Ga2MgN4Sn [Pmm2] by HSE06 -> median energy of the optical transitions 8.172 eV, energy relative to the I-42m order 46.71 meV/atom
chalcopyrite CuAlS2 [I-42d], +1% biaxial strain in the (110) plane by r2SCAN -> median energy of the optical transitions 6.815 eV, energy relative to the unstrained cell 1.733 meV/atom, mean in-plane stress, positive in tension 1.602 GPa
strontium hafnium sulfide (SrHfS3) [R-3] by r2SCAN -> median energy of the optical transitions 5.980 eV
tin(IV) oxide (SnO2) [Ama2] by r2SCAN -> median energy of the optical transitions 8.585 eV
BaCaGeS4 [P21/m] by r2SCAN -> median energy of the optical transitions 6.751 eV
Al2Cl2SSe [Pm], under uniaxial strain of +2.4% in the [010] direction, other dimensions fixed by G0W0+BSE -> median energy of the optical transitions 8.658 eV
CdS4Sn3 [P-43m] by G0W0+BSE -> median energy of the optical transitions 4.173 eV
AgGaO2 [Pna21] by rSCAN -> median energy of the optical transitions 6.719 eV
AsK2Li4Sb [Pmm2], +2.25% biaxial strain in (001), no Poisson relaxation by r2SCAN -> median energy of the optical transitions 3.889 eV, energy relative to the unstrained cell 3.402 meV/atom, mean in-plane stress, positive in tension 1.156 GPa
cubic potassium metaniobate by WC -> median energy of the optical transitions 5.004 eV
HgMg7S6Se2 [P3m1] by r2SCAN -> median energy of the optical transitions 7.052 eV
HfS3Se5Sn3 [P3m1], +2% biaxial strain parallel to (0001) by PBEsol -> median energy of the optical transitions 3.938 eV
InPbGaF6 [P312], on the lattice of InCdGaF6 by PBEsol -> median energy of the optical transitions 6.433 eV
F4Tl2Zn [I4/mmm], +2% biaxial strain in (001), no Poisson relaxation by r2SCAN -> median energy of the optical transitions 7.824 eV, energy relative to the unstrained cell 3.586 meV/atom, mean in-plane stress, positive in tension 2.070 GPa
dimagnesium silicate (Mg2SiO4) [P-3m1] by r2SCAN -> median energy of the optical transitions 13.24 eV
O12Sc6Te [R-3] by PBEsol -> median energy of the optical transitions 7.934 eV
Hf2O6PbSr [Imm2], +1.5% biaxial strain in (100), no Poisson relaxation by r2SCAN -> median energy of the optical transitions 7.407 eV, energy relative to the unstrained cell 7.331 meV/atom, mean in-plane stress, positive in tension 5.668 GPa
AlKSe2 [I4/mcm], +1.2% biaxial strain parallel to (001) by r2SCAN -> median energy of the optical transitions 6.645 eV, energy relative to the unstrained cell 1.232 meV/atom, mean in-plane stress, positive in tension 0.664 GPa
HgTe6Zn5 [P1] by r2SCAN -> median energy of the optical transitions 3.502 eV
bismuth selenide bromide (BiSeBr) [P21/m], in the unit cell of BiSeI by r2SCAN+D3(BJ) -> median energy of the optical transitions 4.376 eV
Ge2TeS3 [C2] by r2SCAN -> median energy of the optical transitions 5.210 eV
beta-GeO8P2Sr, +2.4% biaxial strain parallel to (001) by vdW-DF2 -> median energy of the optical transitions 10.42 eV, energy relative to the unstrained cell 8.787 meV/atom, mean in-plane stress, positive in tension 4.633 GPa
Sr4O2TeSe [Amm2] by r2SCAN+rVV10 -> median energy of the optical transitions 6.028 eV
Ag3F7Zn2 [I4/mmm], at 16 gigapascals by PBEsol -> median energy of the optical transitions 9.647 eV
CuS2Y [P-4m2] by WC -> median energy of the optical transitions 4.249 eV
AgCdCsS2 [I-4m2] by rev-vdW-DF2 -> median energy of the optical transitions 5.348 eV
trilithium nitride (Li3N) [Cmcm] by PBEsol -> median energy of the optical transitions 4.856 eV, energy relative to the Pm-3m structure -11.42 meV/atom
BeTe3Zn2 [Cmc21] by r2SCAN -> median energy of the optical transitions 5.087 eV
reidite (ZrSiO4) [I41/a] by r2SCAN -> median energy of the optical transitions 9.847 eV
Te2O3F2 [P-1], +2.4% uniaxial strain along [100] by rev-vdW-DF2 -> median energy of the optical transitions 6.328 eV, energy relative to the unstrained cell 0.556 meV/atom, uniaxial stress, positive in tension 0.776 GPa
BeHg3SeTe3 [Amm2] by TASK -> median energy of the optical transitions 3.609 eV
HfO10V2W [P4], at 10 gigapascals by mBJ -> median energy of the optical transitions 6.350 eV